Computed values

We ran rev-vdW-DF2 on N loss from adsorbed MoN(PF$_3$)$_3$ to give Mo(PF$_3$)$_3$* and N* on β-Mo$_2$N(001) with Mo/N termination (remark: this method missed its lab check; the program warned about an electronic state) and found that its barrier height from the adsorbed reactant to the transition state is 0.15 eV.

We ran RPBE//rev-vdW-DF2 on the reaction Ni(CO)4* → Ni(CO)3* + CO* on Ni-terminated δ-Ni2Si(100) (axes b < a < c) precovered with 2.9 N(CH3)2 per nm² (in-plane cell area 1.05 nm²) (remark: the layer rearranges into a higher form than its reference, and a lower one may exist; an adsorbed state may be short-lived; it may split as it lands; the saddle is mainly another motion than the bond's breaking; the reactant is unbound in this method, so this means little; the top lies below the separated reactants or products) and found that its barrier height from the adsorbed reactant to the transition state is -0.01 eV.

When the reaction Zr(MeCp)2* → Zr(cyclo[C(CH2)CHCHCHCH])(MeCp)* + H* on Si-terminated ZrSi2(021) (axes c < a < b) is calculated with rev-vdW-DF2 (remark: this method missed its lab check), the barrier height from the adsorbed reactant to the transition state is 1.21 eV.

We ran RPBE//rev-vdW-DF2 on the reaction SiHCl3* → SiCl3* + H* on Ni/Si-terminated NiSi(111) precovered with 2.6 PF3 per nm² (1.16 nm² cell) (remark: the reactant is unbound in this method, so this means little) and found that its barrier height from the adsorbed reactant to the transition state is 1.46 eV.

When the reaction AlCl3* → AlCl2* + Cl* on Al-terminated γ-TiAl(110) precovered with 4.4 N(CH3)2 per nm² (in-plane cell area 1.37 nm²) is calculated with optB88-vdW//rev-vdW-DF2 (remark: the same calculation in rev-vdW-DF2 missed its lab check on clean surfaces' barriers; the surface itself rearranges; the layer rearranges into a higher form than its reference, and a lower one may exist; the saddle has no imaginary mode on a rigid slab), the barrier height from the adsorbed reactant to the transition state is 0.44 eV.

We ran r²SCAN+rVV10//rev-vdW-DF2 on CH$_2$CCH* → CHCCH* + H* on N/Ti-terminated TiN(100) (remark: the same calculation in rev-vdW-DF2 missed its lab check) and found that its barrier height from the adsorbed reactant to the transition state is 1.92 eV.

We ran r²SCAN+rVV10//rev-vdW-DF2 on the reaction HCOOH* → CHOH* + O* on Mo(110) precovered with 2.7 CH2CHCH2 per nm² (1.12 nm² cell) (remark: the same calculation in rev-vdW-DF2 missed its lab check on clean surfaces' barriers) and found that its barrier height from the adsorbed reactant to the transition state is 0.45 eV and its ΔE$_a$,app (covered − clean), with gas-phase reference states is 0.25 eV.

We ran r²SCAN+rVV10//rev-vdW-DF2 on the reaction Si2Cl6* → 2 SiCl3* on Si-terminated tetragonal MoSi2(112) precovered with 16.9 Si per nm² (in-plane cell area 1.24 nm²) (remark: the same calculation in rev-vdW-DF2 missed its lab check on clean surfaces' barriers; the surface itself rearranges; the layer rearranges into a lower form than its reference; the layer has a lower arrangement that the search missed; counts from the reactant's rearranged layer; a lower path, on which other bonds change too, may exist; DFT didn't follow the whole path) and found that its barrier height from the adsorbed reactant to the transition state is 0.94 eV.

When formation of cyclo[CH(CH$_3$)CH$_2$N(CH$_3$)$_2$SiO]* and H* from cyclo[CH(CH$_3$)CH$_2$N(CH$_3$)$_2$SiHO]* on the Ni(111) facet is calculated with rev-vdW-DF2 (remark: this method missed its lab check), the barrier height from the adsorbed reactant to the transition state is 0.01 eV.

We ran r²SCAN+rVV10//rev-vdW-DF2 on the reaction HCOOH* → HCOO* + H* on Ir(111) precovered with 3.9 CO per nm² (1.03 nm² cell) (remark: the same calculation in rev-vdW-DF2 missed its lab check on clean surfaces' barriers) and found that its barrier height from the adsorbed reactant to the transition state is 0.49 eV, its E$_a$,rev (from separately adsorbed products) is 1.08 eV and its ΔE$_a$,app (covered − clean), with gas-phase reference states is 0.11 eV.

When the reaction Ru(CH3)Cp(CO)2* → Ru(CH3)Cp(CO)* + CO* on Ru(0001) precovered with 7.5 CO per nm² (1.59 nm² cell) is calculated with optB88-vdW//rev-vdW-DF2 (remark: the same calculation in rev-vdW-DF2 missed its lab check on clean surfaces' barriers), the barrier height from the adsorbed reactant to the transition state is 0.31 eV, the saddle-point energy with respect to the gaseous reactant is -1.91 eV and the ΔE$_a$,app (covered − clean), with gas-phase reference states is 0.66 eV.

When the reaction Ni(tmeda)(C2H4)Cl* → Ni(tmeda)Cl* + C2H4* on Al-terminated NiAl(100) (tmeda: tetramethylethylenediamine) is calculated with optB88-vdW//rev-vdW-DF2 (remark: the same calculation in rev-vdW-DF2 missed its lab check; a bond is so stretched that an adsorbate may be little more than its pieces; an earlier saddle may be higher; further bonds break past the saddle), the barrier height from the adsorbed reactant to the transition state is 0.06 eV.

When the reaction SiH2Cl2* → SiHCl2* + H* on Co/Si-terminated CoSi(100) precovered with 3.4 CO per nm² (1.17 nm² cell) is calculated with r²SCAN+rVV10//rev-vdW-DF2 (remark: the same calculation in rev-vdW-DF2 missed its lab check on clean surfaces' barriers; the slab's lower magnetic state isn't used), the barrier height from the adsorbed reactant to the transition state is 0.34 eV, the E$_a$,rev (from separately adsorbed products) is 0.36 eV and the saddle-point energy with respect to the gaseous reactant is -1.64 eV.

When the elementary step CF$_2$C(O)CC(CF$_2$)O* → CF$_2$C(O)CC(CF)O* + F* on the Al/Cu-terminated η2-CuAl(001) surface, with cell axes ordered b < c < a is calculated with RPBE//rev-vdW-DF2 (remark: the saddle has no imaginary mode on a rigid slab), the barrier height from the adsorbed reactant to the transition state is 0.41 eV.

When CHCHCH* → CHCHC* + H*, Al/Cu-terminated θ-CuAl$_2$(101) is calculated with RPBE//rev-vdW-DF2 (remark: the surface itself rearranges), the barrier height from the adsorbed reactant to the transition state is 1.44 eV.

When the loss of one H atom from adsorbed PH$_2$ to the Pt(111) surface, leaving PH* and H* is calculated with rev-vdW-DF2 (remark: this method missed its lab check), the barrier height from the adsorbed reactant to the transition state is 0.20 eV.

We ran r²SCAN+rVV10//rev-vdW-DF2 on the reaction CoO(Cp)* → Co(Cp)* + O* on Co(0001) (remark: the same calculation in rev-vdW-DF2 missed its lab check; its magnetic state may differ from rev-vdW-DF2's) and found that its barrier height from the adsorbed reactant to the transition state is 0.55 eV.

We ran RPBE//rev-vdW-DF2 on the reaction CH3CH2CH2N(CH3)CH3* → CH3CHCH2N(CH3)CH3* + H* on Al-terminated Ni2Al3(10-11) and found that its barrier height from the adsorbed reactant to the transition state is 1.23 eV and its saddle-point energy with respect to the gaseous reactant is 1.05 eV.

When loss of one F atom from adsorbed SiF$_3$N(CH$_3$)$_2$ to the surface, forming SiF$_2$N(CH$_3$)$_2$* and F*, on Si-terminated Mo$_5$Si$_3$(110) is calculated with rev-vdW-DF2 (remark: this method missed its lab check), the barrier height from the adsorbed reactant to the transition state is 0.71 eV and the saddle-point energy with respect to the gaseous reactant is 0.25 eV.

We ran RPBE//rev-vdW-DF2 on the reaction CH3OH* → CH2OH* + H* on Rh(111) precovered with 1.9 (EtCp) per nm² (1.57 nm² cell) and found that its barrier height from the adsorbed reactant to the transition state is 1.19 eV, its E$_a$,rev (from separately adsorbed products) is 0.94 eV and its saddle-point energy with respect to the gaseous reactant is 1.21 eV.

We ran optB88-vdW//rev-vdW-DF2 on SiI$_3$OCH$_3$(ads) → SiI$_2$OCH$_3$(ads) + I(ads) on HfSi(210) (Si termination, b < c < a setting) (remark: the same calculation in rev-vdW-DF2 missed its lab check; an adsorbate has partly split; it probably has a faster way to split) and found that its barrier height from the adsorbed reactant to the transition state is 0.08 eV.

When the reaction SiCl3CH3* → CH3* + SiCl3* on Si/Ti-terminated C54-TiSi2(131) (axes a < b < c) is calculated with rev-vdW-DF2 (remark: this method missed its lab check; the path may rise further; only an estimate, as no saddle converged; further bonds break past the saddle), the barrier height from the adsorbed reactant to the transition state is 0.60 eV and the saddle-point energy with respect to the gaseous reactant is -0.35 eV.

We ran optB88-vdW//rev-vdW-DF2 on the reaction Al(MeCp)* → Al* + (MeCp)* on Al-terminated D023-ZrAl3(110) (remark: the same calculation in rev-vdW-DF2 missed its lab check; DFT didn't follow the whole path) and found that its barrier height from the adsorbed reactant to the transition state is 0.63 eV and its saddle-point energy with respect to the gaseous reactant is -1.21 eV.

We ran optB88-vdW//rev-vdW-DF2 on the reaction Hf(CpH)Cl* → Hf(CpH)* + Cl* on Hf/N-terminated HfN(100) (remark: the same calculation in rev-vdW-DF2 missed its lab check) and found that its barrier height from the adsorbed reactant to the transition state is 0.89 eV.

When the reaction SiH2I2* → SiHI2* + H* on Si-terminated PtSi(011) (axes b < a < c) precovered with 6.3 I per nm² (1.58 nm² cell) is calculated with r²SCAN+rVV10//rev-vdW-DF2 (remark: the same calculation in rev-vdW-DF2 missed its lab check on clean surfaces' barriers; the surface itself rearranges), the barrier height from the adsorbed reactant to the transition state is 1.98 eV and the E$_a$,rev (from separately adsorbed products) is 1.24 eV.

We ran RPBE//rev-vdW-DF2 on the splitting of adsorbed SiH$_3$Cl into adsorbed SiH$_3$ and one chlorine adatom on Si-terminated NiSi$_2$(111) with silicon predeposited at an areal density of 15.6 atoms/nm² (in-plane cell area 1.15 nm²) (remark: the reactant is unbound in this method, so this means little) and found that its barrier height from the adsorbed reactant to the transition state is 0.94 eV.

We ran optB88-vdW//rev-vdW-DF2 on the elementary step CoCl$_2$* → CoCl* + Cl* on CoAl(110) (Al/Co termination, CH$_3$ precoverage 6.6 nm⁻²) (in-plane cell area 0.91 nm²) (remark: the same calculation in rev-vdW-DF2 missed its lab check on clean surfaces' barriers; the layer rearranges into a higher form than its reference, and a lower one may exist) and found that its barrier height from the adsorbed reactant to the transition state is 0.62 eV.

When the reaction Ru(acac)2(CO)2* → Ru(CH3C(O)CC(CH3)O)(acac)(CO)2* + H* on Al-terminated RuAl(100) precovered with 1.9 acac per nm² (1.61 nm² cell, acac: acetylacetonate) is calculated with rev-vdW-DF2 (remark: this method missed its lab check on clean surfaces' barriers; an adsorbed state may be short-lived), the barrier height from the adsorbed reactant to the transition state is 0.64 eV.

We ran rev-vdW-DF2 on the elementary step Al(CH$_3$)$_2$Cl* → Al(CH$_3$)$_2$* + Cl* on RhAl(110) (Al/Rh termination, CH$_3$ precoverage 7.9 nm⁻²) (in-plane cell area 1.01 nm²) (remark: this method missed its lab check on clean surfaces' barriers; the saddle has no imaginary mode on a rigid slab; the layer rearranges into a higher form than its reference, and a lower one may exist) and found that its barrier height from the adsorbed reactant to the transition state is 2.40 eV and its saddle-point energy with respect to the gaseous reactant is 1.80 eV.